Simulation summary

B3LYP-D4/C-PCM with 12 explicit outer waters run on neutral complex [Mo(C₆H₄O₂)(OH)₂(H₂O)₂] in water, octahedral, triplet, ligand bound by 2 phenolic O; ligand, in any protonation state: catecholate finished: d_mean(Mo–O_phenolic) = 2.042 Å, mean Mo–O(hydroxo) distance = 1.941 Å, average Mo–OH₂ bond length = 2.183 Å, H-bond count with outer waters (solute as donor) = 6, count of accepted hydrogen bonds from outer-sphere water = 5